Computed values

formula, symmetry, case, theory, remark, result
Mo(110) surface with a 1/2 ML (2×1) oxygen overlayer in threefold sites, -, "O atom (bonded to C; O-C 1.15 Å; one of 3 alike) of intact adsorbed W(CO)6, coverage 0.89 per nm²", r2SCAN on r2SCAN+rVV10 geometries, "at best metastable, as a reacted form is lower", ground-state Bader charge of O -1.13 e; highest minus lowest initial-state O 1s core-level shift (CLS) among like atoms 0.06 eV
bixbyite In₂O₃, Ia-3, "W-for-In substitution, charge +3, on the In site with 6 O at 2.13 to 2.23 Å, atom: O with 1 W at 1.88 Å and 3 In at 2.32 to 2.43 Å, 1.9 Å from the defect", r²SCAN, -, ground-state Bader charge of O -1.18 e; Δq_Bader(O) relative to the pristine bulk 0.11 e
clean (001)-oriented monoclinic HfO₂ surface, -, "O atom (bonded to Mo) of intact adsorbed MoO2Cl2, coverage 0.95 per nm²", r2SCAN on r2SCAN+rVV10 geometries, "the surface is metastable, as it has a lower form; partly dissociated, with a bond stretched by over 18%; at best metastable, as a reacted form is lower; a bond of the surface opens", "ground-state Bader charge of O -0.71 e; Q_Bader of O (final state, incl. core-hole charge) -0.48 e; change in adsorbate Bader electron population from the ground state to the core-hole state (overestimates electron transfer) 0.36"
tetragonal SrTiO3, I4/mcm, "Al on Ti's site, charge -1, atom: O with 1 Ti at 1.92 Å, 1 Al at 1.93 Å and 4 Sr at 2.69 to 2.77 Å, 1.9 Å from the defect", r²SCAN, -, ground-state Bader charge of O -1.42 e; Δq_Bader(O) relative to the pristine bulk -0.11 e
"hydroxylated α-Al2O3(0001), with 15.3 bridging OH per nm²", -, "O atom (in a molecule with no bond to the surface; bonded to H and C; accepting 2 H bonds from O, donating an H bond to O) of intact adsorbed iPrOH, coverage 0.73 per nm²", r2SCAN on r2SCAN+rVV10 geometries, -, "ground-state Bader charge of O -1.25 e; Q_Bader of O (final state, incl. core-hole charge) -0.74 e; change in adsorbate Bader electron population from the ground state to the core-hole state (overestimates electron transfer) 0.12"
clean NiSi(010) surface (indexed in Pnma with b as the shortest axis), -, "O atom (in O3Ru; bonded to Ru, and to Si of the surface) of reacted RuO4 (split into O3Ru (on Ni and Si) and O (on Si)), coverage 0.89 per nm²", r2SCAN on r2SCAN+rVV10 geometries, "the thin slab distorts; the surface is metastable, as it has a lower form; other products may be lower", "ground-state Bader charge of O -1.28 e; Q_Bader of O (final state, incl. core-hole charge) -0.84 e; change in adsorbate Bader electron population from the ground state to the core-hole state (overestimates electron transfer) 0.70"
β-Ga₂O₃, C2/m, "Si–O defect pair (Si_{Ga}–Oᵢ), charge +1, on the Ga site with 4 O at 1.84 to 1.87 Å and the O site with 3 Ga at 1.84 to 1.94 Å, atom: O with 1 O at 1.44 Å and 1 Si at 1.65 Å, part of the defect", r²SCAN, -, ground-state Bader charge of O -0.83 e
α-cristobalite SiO₂(101) surface with 4.9 single silanol groups per nm², -, "O atom (in C3H8AlO2; bonded to H and Al) of the adsorbed product of the step O-AlMe(OiPr)* + H2O → O-Al(OH)(OiPr)* + CH4 (earlier: AlMe2(OiPr) monomer binds at O-H and loses Me as CH4), coverage 0.61 per nm²", r2SCAN on r2SCAN+rVV10 geometries, the product may have lower forms, "ground-state Bader charge of O -1.47 e; Q_Bader of O (final state, incl. core-hole charge) -0.96 e; change in adsorbate Bader electron population from the ground state to the core-hole state (overestimates electron transfer) 0.10"